rVV10 gives Al1 As2 B1 (P3m1) a formation energy of 0.25 eV/atom.
Experimentally, MoO2 (P21/c) has a formation enthalpy of -588.9 kJ/mol (298 K). LDA predicts that MoO2 (Fd-3m) (remark: doubtful: it includes the strain energy of another functional's geometry) has a formation energy of -2.00 eV/atom.
MACE-MPA-0 (machine-learned potential) predicts that Zr2AlC MAX phase (P63/mmc) has a formation energy of -0.69 eV/atom.
rev-vdW-DF2 gives Bi2O2Te (R3m) a formation energy of -0.75 eV/atom.